Calculated properties

Calculations on tetragonal TiSi (titanium monosilicide) in P4/mmm with DFT-LDA yield a DOS within ~0.2 eV of E_F of 0.490 states/eV per atom and a mean Fermi velocity ⟨v_F⟩ of 5.095 10⁵ m/s. Calculations on rhombohedral Y₂N in R-3m with DFT-LDA yield a DOS within ~0.2 eV of E_F of 1.049 states/eV per atom. With DFT-LDA, we obtain for hexagonal YRh₃Al₂ in P6/mmm (keeping the YCu₃Al₂ lattice) a DOS within ~0.2 eV of E_F of 0.592 states/eV per atom. Calculations on ThCr2Si2-type SrCo₂Si₂ (-0.5% (001) biaxial strain) with GGA-PBEsol yield a DOS within ~0.2 eV of E_F of 0.415 states/eV per atom, a strain energy per atom of 0.483 meV per atom and an average in-plane stress (tensile positive) of -1.078 GPa. Calculations on cubic Sc₄PSe₃ in Pm-3m with HSE03 (remark: doubtful) yield a DOS within ~0.2 eV of E_F of 0.490 states/eV per atom. Calculations on LuNiGa in P-6m2 (on the lattice of LaNiGa) with AM05 yield a DOS within ~0.2 eV of E_F of 0.793 states/eV per atom, a mean Fermi velocity ⟨v_F⟩ of 5.050 10⁵ m/s and a maximum atom-resolved spin moment of 0.000 μB. With rSCAN, we obtain for cubic MnPd₂Ga in Fm-3m a DOS within ~0.2 eV of E_F of 0.430 states/eV per atom, a mean Fermi velocity ⟨v_F⟩ of 7.645 10⁵ m/s, a spin polarization around the Fermi energy of -18.17 % and a maximum atom-resolved spin moment of 4.091 μB. Calculations on trigonal PtZn₂ in P-3m1 (keeping the PtAu₂ lattice) with r2SCAN+rVV10+SOC yield a DOS within ~0.2 eV of E_F of 0.452 states/eV per atom and a mean Fermi velocity ⟨v_F⟩ of 7.464 10⁵ m/s.